| crystal | space group | system | theory | result |
|---|---|---|---|---|
| orthorhombic B2Ru | - | -2.4% [100] uniaxial strain | DFT (r2SCAN) | softest optical mode frequency at q = 0 (negative if unstable) 145.3 cm^-1 |
| Ta2TiVC4 | Pmmm | - | PET-OMat-S (machine-learned potential) | softest optical mode frequency at q = 0 (negative if unstable) 117.5 cm^-1 |
| CaSrSn2O6 | Fm-3m | - | DFT (PBE) | softest optical mode frequency at q = 0 (negative if unstable) -211.8 cm^-1 |
| Al4TeSeS2 | P3m1 | at 6 GPa | rVV10 | softest optical mode frequency at q = 0 (negative if unstable) 40.73 cm^-1 |
| Zn2PI | P3m1 | - | PBE+D3(BJ) | softest optical mode frequency at q = 0 (negative if unstable) 43.29 cm^-1 |
| hexagonal ordered W0.5Mo0.5S2 | #187 | +2.4% [0001] uniaxial strain | PBE+D3(BJ) | softest optical mode frequency at q = 0 (negative if unstable) 27.32 cm^-1; mean high-frequency relative permittivity 11.67 |
| ZrTi3V2N6 | Pmm2 | - | PET-MAD-S 1.6 (machine-learned potential) | softest optical mode frequency at q = 0 (negative if unstable) -128.4 cm^-1 |
| Ge3Si | R3m | -3% biaxial strain in the (10-10) plane, other dimensions held | Tersoff (force field) | softest optical mode frequency at q = 0 (negative if unstable) 115.6 cm^-1 |
| orthorhombic ordered Zr0.5Ti0.5O2 | #65 | biaxial ε_∥ = -1.6%, (100) plane | rigid-ion Morse (force field) | softest optical mode frequency at q = 0 (negative if unstable) 167.0 cm^-1 |
| SiSn | P63mc | +2% uniaxial strain along [1-100], other dimensions held | DFT (PBEsol) | softest optical mode frequency at q = 0 (negative if unstable) 46.02 cm^-1 |
| rhombohedral CdInO4Sc | #160 | at 7.5 gigapascals | DFT (PBEsol) | softest optical mode frequency at q = 0 (negative if unstable) 49.13 cm^-1 |
| trigonal CGe3 | #156 | - | DFT (PBE) | softest optical mode frequency at q = 0 (negative if unstable) 67.77 cm^-1 |
| delafossite AgInO2 | - | biaxial ε_∥ = -1.2%, (10-10) plane | PET-OMAD-S (machine-learned potential) | softest optical mode frequency at q = 0 (negative if unstable) 77.74 cm^-1 |
| cubic As4Mg3Y2 | #215 | - | DFT (PBE) | softest optical mode frequency at q = 0 (negative if unstable) 70.88 cm^-1; mean high-frequency relative permittivity 8.165; n_avg (long-wavelength limit, mean over directions) 2.857; refractive index difference n_e − n_o 0.000 |
| Sc4InN5 | R-3m | - | PET-OMAD-S (machine-learned potential) | softest optical mode frequency at q = 0 (negative if unstable) 99.56 cm^-1 |
| tetragonal Co2NiPd | #123 | - | PET-OMat-S (machine-learned potential) | softest optical mode frequency at q = 0 (negative if unstable) 118.0 cm^-1 |
| rhombohedral AlCGaO | #160 | - | RPBE | softest optical mode frequency at q = 0 (negative if unstable) 140.2 cm^-1 |
| W2Mo2S5Se3 | P3m1 | - | rVV10 | softest optical mode frequency at q = 0 (negative if unstable) 16.68 cm^-1 |
| CaF2-type CoSi2 | - | - | CHGNet 0.3.0 (machine-learned potential) | softest optical mode frequency at q = 0 (negative if unstable) 56.60 cm^-1 |
| cubic Cl6Cs2Ti | #225 | at 6 gigapascals | DFT (PBE) | softest optical mode frequency at q = 0 (negative if unstable) 71.22 cm^-1 |
| orthorhombic ordered Ba0.5Ca0.5ZrO3 | #25 | - | MACE-MPA-0 (machine-learned potential) | softest optical mode frequency at q = 0 (negative if unstable) -126.8 cm^-1 |
| AuAg3 | Cmmm | - | PET-OMat-S (machine-learned potential) | softest optical mode frequency at q = 0 (negative if unstable) 62.30 cm^-1 |
| ω-Ti | - | -0.5% [11-20] uniaxial strain | PET-OMAD-S (machine-learned potential) | softest optical mode frequency at q = 0 (negative if unstable) 107.1 cm^-1 |
| monoclinic ordered ZnS0.1Se0.8Te0.1 | #8 | - | PET-MAD-S 1.6 (machine-learned potential) | softest optical mode frequency at q = 0 (negative if unstable) 49.87 cm^-1 |